First-principles data

formula  case  theory  remark  electron barrier (interface that the polarization points away from) [eV]  electron barrier (interface that the polarization points toward) [eV]  hole barrier (interface that the polarization points away from) [eV]  hole barrier (interface that the polarization points toward) [eV]
metal-ferroelectric-metal stack of (111)-oriented Pca2_1 Hf₀.₅Zr₀.₅O₂ and Rh(111) electrodes at zero bias  6 cation planes thick, ordered alloy, fcc Rh strained to fit the film, abrupt single-domain model, polarization counted from cubic fluorite, with 1/2 O removed and 1/2 F added for each outermost cation at its top interface, polarized away from the top interface  TASK on r2SCAN+rVV10 geometries  the same calculation in HSE06 missed its lab check  2.11  2.57  3.19  2.72